Calculated properties

r2SCAN gives Ca3VN3 in Cmcm a lattice thermal conductivity κ_a at 300 K from r2SCAN BTE calculations of 6.65 W/(m·K), a r2SCAN lattice thermal conductivity κ_L in the b direction at 300 K from the phonon Boltzmann equation of 8.32 W/(m·K), a lattice thermal conductivity along [001] at 300 K obtained by solving the BTE with r2SCAN force constants of 9.83 W/(m·K), a phonon mean free path at 50% cumulative lattice thermal conductivity at 300 K (BTE, r2SCAN) of 35.5 nm, an isotropic average of the lattice thermal conductivity tensor at 300 K without isotopic disorder (phonon Boltzmann equation, r2SCAN meta-GGA) of 8.35 W/(m·K) and a relative weight of four-phonon processes in the scattering of heat-conducting phonons at 300 K (r2SCAN Boltzmann transport) of 10.3 %.
r²SCAN+rVV10 gives TiSn9O20 in C2/m a lattice thermal conductivity κ_a at 300 K from r2SCAN BTE calculations of 26.85 W/(m·K), a r2SCAN lattice thermal conductivity κ_L in the b direction at 300 K from the phonon Boltzmann equation of 24.42 W/(m·K), a lattice thermal conductivity along [001] at 300 K obtained by solving the BTE with r2SCAN force constants of 22.28 W/(m·K), a phonon mean free path at 50% cumulative lattice thermal conductivity at 300 K (BTE, r2SCAN) of 74.8 nm, an isotropic average of the lattice thermal conductivity tensor at 300 K without isotopic disorder (phonon Boltzmann equation, r2SCAN meta-GGA) of 25.36 W/(m·K) and a relative weight of four-phonon processes in the scattering of heat-conducting phonons at 300 K (r2SCAN Boltzmann transport) of 3.8 %.
r2SCAN gives Zn2HfO4 in C2/m a lattice thermal conductivity κ_a at 300 K from r2SCAN BTE calculations of 8.41 W/(m·K), a r2SCAN lattice thermal conductivity κ_L in the b direction at 300 K from the phonon Boltzmann equation of 16.80 W/(m·K), a lattice thermal conductivity along [001] at 300 K obtained by solving the BTE with r2SCAN force constants of 12.28 W/(m·K), a phonon mean free path at 50% cumulative lattice thermal conductivity at 300 K (BTE, r2SCAN) of 74.5 nm, an isotropic average of the lattice thermal conductivity tensor at 300 K without isotopic disorder (phonon Boltzmann equation, r2SCAN meta-GGA) of 12.52 W/(m·K) and a relative weight of four-phonon processes in the scattering of heat-conducting phonons at 300 K (r2SCAN Boltzmann transport) of 8.0 %.
r2SCAN predicts that β-Sr2SiO4 in P21/c has a lattice thermal conductivity κ_a at 300 K from r2SCAN BTE calculations of 1.63 W/(m·K), a r2SCAN lattice thermal conductivity κ_L in the b direction at 300 K from the phonon Boltzmann equation of 2.28 W/(m·K), a lattice thermal conductivity along [001] at 300 K obtained by solving the BTE with r2SCAN force constants of 1.58 W/(m·K), a phonon mean free path at 50% cumulative lattice thermal conductivity at 300 K (BTE, r2SCAN) of 13.8 nm, an isotropic average of the lattice thermal conductivity tensor at 300 K without isotopic disorder (phonon Boltzmann equation, r2SCAN meta-GGA) of 1.81 W/(m·K) and a relative weight of four-phonon processes in the scattering of heat-conducting phonons at 300 K (r2SCAN Boltzmann transport) of 13.4 %.
r2SCAN predicts that ordered Cd0.2Zn0.8O in I-4m2 has a lattice thermal conductivity κ_a at 300 K from r2SCAN BTE calculations of 18.98 W/(m·K), a r2SCAN lattice thermal conductivity κ_L in the b direction at 300 K from the phonon Boltzmann equation of 18.98 W/(m·K), a lattice thermal conductivity along [001] at 300 K obtained by solving the BTE with r2SCAN force constants of 8.51 W/(m·K), a phonon mean free path at 50% cumulative lattice thermal conductivity at 300 K (BTE, r2SCAN) of 35.8 nm, an isotropic average of the lattice thermal conductivity tensor at 300 K without isotopic disorder (phonon Boltzmann equation, r2SCAN meta-GGA) of 16.57 W/(m·K) and a relative weight of four-phonon processes in the scattering of heat-conducting phonons at 300 K (r2SCAN Boltzmann transport) of 14.7 %.
r2SCAN predicts that Hf2TiO6 in P42/mnm has a lattice thermal conductivity κ_a at 300 K from r2SCAN BTE calculations of 7.11 W/(m·K), a r2SCAN lattice thermal conductivity κ_L in the b direction at 300 K from the phonon Boltzmann equation of 7.11 W/(m·K), a lattice thermal conductivity along [001] at 300 K obtained by solving the BTE with r2SCAN force constants of 8.28 W/(m·K), a phonon mean free path at 50% cumulative lattice thermal conductivity at 300 K (BTE, r2SCAN) of 19.9 nm, an isotropic average of the lattice thermal conductivity tensor at 300 K without isotopic disorder (phonon Boltzmann equation, r2SCAN meta-GGA) of 7.55 W/(m·K) and a relative weight of four-phonon processes in the scattering of heat-conducting phonons at 300 K (r2SCAN Boltzmann transport) of 11.0 %.
r2SCAN predicts that thiospinel MgCr2S4 (remark: without scattering by spins) has a lattice thermal conductivity κ_a at 300 K from r2SCAN BTE calculations of 20.89 W/(m·K), a r2SCAN lattice thermal conductivity κ_L in the b direction at 300 K from the phonon Boltzmann equation of 20.89 W/(m·K), a lattice thermal conductivity along [001] at 300 K obtained by solving the BTE with r2SCAN force constants of 20.89 W/(m·K), an isotropic average of the lattice thermal conductivity tensor at 300 K without isotopic disorder (phonon Boltzmann equation, r2SCAN meta-GGA) of 21.30 W/(m·K) and a lattice thermal conductivity along the most conductive direction at 300 K (BTE, r2SCAN) of 20.89 W/(m·K).
r2SCAN predicts that ZrCuSiAs-type LaZnAsO has a lattice thermal conductivity κ_a at 300 K from r2SCAN BTE calculations of 7.63 W/(m·K), a r2SCAN lattice thermal conductivity κ_L in the b direction at 300 K from the phonon Boltzmann equation of 7.63 W/(m·K), a lattice thermal conductivity along [001] at 300 K obtained by solving the BTE with r2SCAN force constants of 3.12 W/(m·K), a phonon mean free path at 50% cumulative lattice thermal conductivity at 300 K (BTE, r2SCAN) of 21.5 nm, an isotropic average of the lattice thermal conductivity tensor at 300 K without isotopic disorder (phonon Boltzmann equation, r2SCAN meta-GGA) of 6.17 W/(m·K) and a relative weight of four-phonon processes in the scattering of heat-conducting phonons at 300 K (r2SCAN Boltzmann transport) of 7.5 %.